Simulation summary

compound	symmetry	system	method	remark	result
NiSi2	Fm-3m, no. 225	vacancy-mediated migration of Sc, starting from Sc on Ni's site and a vacancy of Ni, whose lowest pair has Sc moved to Si's site	RPBE on r²SCAN geometries	not checked against measurements; an upper bound; activation energies built on it missed their lab check	barrier to long-range 3D migration 3.14 eV; maximum saddle-point energy of the dopant-moving jumps, with the lowest dopant–vacancy pair as zero 1.39 eV
Ta4N5	I4/m	Mg migration by the interstitial mechanism	RPBE on r²SCAN geometries	not checked against measurements; a lower path may be missing	migration barrier Em (∥ [001]) 4.38 eV; upper bound on the barrier to 3D long-range migration, Em 4.88 eV; formation energy of the highest transition state for Mg migration, referenced to bulk Mg 4.40 eV
Ta2N	P-31m, no. 162	vacancy-mediated migration of Os, on Ta's site, paired with a vacancy of Ta	RPBE on r²SCAN geometries	not checked against measurements; activation energies built on it missed their lab check	migration barrier within the (001) plane 3.25 eV; upper bound on the barrier to 3D long-range migration, Em 3.44 eV; maximum saddle-point energy of the dopant-moving jumps, with the lowest dopant–vacancy pair as zero 3.09 eV
Ni2Al3	P-3m1, no. 164	vacancy-mediated migration of Ga, on Ni's site, paired with a vacancy of Ni	RPBE on r²SCAN geometries	not checked against measurements; the whole cell distorts, so it may depend on the cell's size; an upper bound; activation energies built on it missed their lab check	migration barrier within the (001) plane 2.55 eV; upper bound on the barrier to 3D long-range migration, Em 2.73 eV; maximum saddle-point energy of the dopant-moving jumps, with the lowest dopant–vacancy pair as zero 1.34 eV
rutile SnO2	-	diffusion of Sn-site Hf via Sn vacancies, path: the lowest for long-range travel along one line, charge -4	DFT (r2SCAN)	depends on the cell's size; not checked against measurements	activation barrier for hopping 3.53 eV; volume of migration, defined as +∂Em/∂p 0.6 Å³; strain derivative of the migration barrier for biaxial strain in the (001) plane (tensile positive) -39 meV/%; lowest (signed) strain coefficient of the migration energy among orientations, under uniaxial tension along [100] -89 meV/%; largest (most positive) strain coefficient of the migration energy among orientations, under uniaxial tension along [100] 74 meV/%
alpha-quartz GeO2	P3_121, no. 152	diffusion of interstitial Mg, path: the lowest for long-range travel along one line, charge +2	DFT (PBEsol)	not checked against measurements	activation barrier for hopping 0.13 eV
diffusion of the interstitial N along the Σ11 (113)[1-10] symmetric tilt grain boundary in L12 Al3Sc	-	-	DFT (r2SCAN)	not checked against measurements	ΔEm ([1-10]) 1.04 eV; ΔEm ([33-2]) 1.64 eV; excess migration barrier over bulk for the easiest direction -0.02 eV; migration barrier in the easiest direction minus the bulk's, plus the segregation energy -0.71 eV
cubic diamond (C)	-	diffusion of interstitial Pt, path: the lowest for long-range travel, charge 0	hybrid DFT (HSE06)	-	activation barrier for hopping 4.76 eV
RuTi	Pm-3m	Fe migration by the vacancy mechanism, on Ru's site, paired with a vacancy of Ru	RPBE on r²SCAN geometries	not checked against measurements; an upper bound; activation energies built on it missed their lab check	barrier to long-range 3D migration 3.94 eV; maximum saddle-point energy of the dopant-moving jumps, with the lowest dopant–vacancy pair as zero 3.20 eV
TiTaN2	I4_1/amd, no. 141	diffusion of N-site Ga via N vacancies, an ordered alloy	PBEsol on r²SCAN geometries	not checked against measurements; activation energies built on it missed their lab check	migration barrier within the (001) plane 2.83 eV; upper bound on the barrier to 3D long-range migration, Em 2.93 eV; maximum saddle-point energy of the dopant-moving jumps, with the lowest dopant–vacancy pair as zero 2.93 eV
V2AlC	P63/mmc	W migration by the interstitial mechanism	PBEsol on r²SCAN geometries	not checked against measurements; a structure wasn't relaxed in its final electronic state	migration barrier within the (001) plane 1.09 eV; upper bound on the barrier to 3D long-range migration, Em 4.44 eV; formation energy of the highest transition state for W migration, referenced to bulk W 5.87 eV; relative energy of the true interstitial configuration, referenced to the most stable configuration with the atom on a host site 0.34 eV; diffusion barrier between interstitial sites, excluding paths that rest on a host atom's site 0.94 eV
ScAl	Pm-3m, no. 221	vacancy-mediated migration of W, starting from W on Sc's site and a vacancy of Sc, whose lowest pair has W moved to Al's site	RPBE on r²SCAN geometries	not checked against measurements; activation energies built on it missed their lab check	barrier to long-range 3D migration 1.88 eV; maximum saddle-point energy of the dopant-moving jumps, with the lowest dopant–vacancy pair as zero 1.88 eV
TaC	Fm-3m, no. 225	vacancy-mediated migration of In, on C's site, paired with a vacancy of C	optB86b-vdW on r²SCAN geometries	not checked against measurements; activation energies built on it missed their lab check	barrier to long-range 3D migration 3.14 eV; maximum saddle-point energy of the dopant-moving jumps, with the lowest dopant–vacancy pair as zero 2.96 eV
HfC	Fm-3m, no. 225	vacancy-mediated migration of In, on Hf's site, paired with a vacancy of Hf	DFT (r2SCAN)	not checked against measurements; a lower resting form isn't counted; a lower path may be missing; activation energies built on it missed their lab check	barrier to long-range 3D migration 5.39 eV; maximum saddle-point energy of the dopant-moving jumps, with the lowest dopant–vacancy pair as zero 3.09 eV
IrSi	Pnma, no. 62	diffusion of interstitial Na, axes b < a < c	RPBE on r²SCAN geometries	not checked against measurements	migration barrier Em (∥ [010]) 1.93 eV; barrier to long-range 3D migration 2.25 eV; formation energy of the highest transition state for Na migration, referenced to bulk Na 5.06 eV; relative energy of the true interstitial configuration, referenced to the most stable configuration with the atom on a host site 1.23 eV; diffusion barrier between interstitial sites, excluding paths that rest on a host atom's site 1.02 eV
MoC	P-6m2, no. 187	vacancy-mediated migration of Mn, on C's site, paired with a vacancy of C	optB86b-vdW on r²SCAN geometries	not checked against measurements; activation energies built on it missed their lab check	migration barrier within the (001) plane 2.43 eV; upper bound on the barrier to 3D long-range migration, Em 4.39 eV; maximum saddle-point energy of the dopant-moving jumps, with the lowest dopant–vacancy pair as zero 1.77 eV
NbSi2	P6_222, no. 180	vacancy-mediated migration of Os, on Nb's site, paired with a vacancy of Nb	RPBE on r²SCAN geometries	not checked against measurements; an upper bound; activation energies built on it missed their lab check	migration barrier Em (∥ [001]) 4.96 eV; upper bound on the barrier to 3D long-range migration, Em 5.26 eV; maximum saddle-point energy of the dopant-moving jumps, with the lowest dopant–vacancy pair as zero 4.40 eV
MoSi2	I4/mmm	La migration by the vacancy mechanism, on Si's site, paired with a vacancy of Si	optB86b-vdW on r²SCAN geometries	not checked against measurements; activation energies built on it missed their lab check	migration barrier within the (001) plane 1.79 eV; upper bound on the barrier to 3D long-range migration, Em 2.68 eV; maximum saddle-point energy of the dopant-moving jumps, with the lowest dopant–vacancy pair as zero 0.11 eV
AuAl2	Fm-3m, no. 225	vacancy-mediated migration of K, on Al's site, paired with a vacancy of Al	PBEsol on r²SCAN geometries	not checked against measurements; activation energies built on it missed their lab check	barrier to long-range 3D migration 1.16 eV
Al	Fm-3m, no. 225	vacancy-mediated migration of Ti, on Al's site, paired with a vacancy of Al	RPBE on r²SCAN geometries	not checked against measurements	barrier to long-range 3D migration 1.45 eV; maximum saddle-point energy of the dopant-moving jumps, with the lowest dopant–vacancy pair as zero 1.45 eV; binding energy of the solute–vacancy pair (positive values mean binding) 0.06 eV
Ni2Si	Pnma, no. 62	vacancy-mediated migration of Os, on Ni's site, paired with a vacancy of Ni, axes b < a < c	PBEsol on r²SCAN geometries	not checked against measurements; activation energies built on it missed their lab check	migration barrier Em (∥ [010]) 1.76 eV; upper bound on Em for in-plane migration in (100) 2.44 eV; upper bound on the barrier to 3D long-range migration, Em 2.94 eV; maximum saddle-point energy of the dopant-moving jumps, with the lowest dopant–vacancy pair as zero 1.76 eV
TaB2	P6/mmm, no. 191	diffusion of interstitial W	RPBE on r²SCAN geometries	not checked against measurements	migration barrier within the (001) plane 1.97 eV; upper bound on the barrier to 3D long-range migration, Em 3.55 eV; formation energy of the highest transition state for W migration, referenced to bulk W 11.65 eV; relative energy of the true interstitial configuration, referenced to the most stable configuration with the atom on a host site 0.45 eV; diffusion barrier between interstitial sites, excluding paths that rest on a host atom's site 2.89 eV
diffusion of the interstitial N along the Σ3 (112)[1-10] symmetric tilt grain boundary in CsCl-type RhAl	-	-	DFT (PBEsol)	not checked against measurements	ΔEm ([1-10]) 1.40 eV; ΔEm ([11-1]) 1.77 eV; excess migration barrier over bulk for the easiest direction 1.28 eV; migration barrier in the easiest direction minus the bulk's, plus the segregation energy -0.72 eV
diffusion of the pair of substitutional Mo and a vacancy on Al sites along the Σ3 (111)[1-10] symmetric tilt grain boundary in CsCl-type IrAl	-	-	DFT (PBEsol)	not checked against measurements	ΔEm ([1-10]) 2.09 eV; ΔEm ([11-2]) 2.09 eV